DFT results

Formula & Space group & Case & Method & Density of states within about 0.2 eV of the Fermi level [states/eV per atom] \\
\hline
NbSSe & R3m & isolated sheet, 4-layer slab & optB88-vdW & 0.903 \\
HfWTe8 & P422 & (100) surface, 13.0 Å film & DFT (PBEsol) & 0.579 \\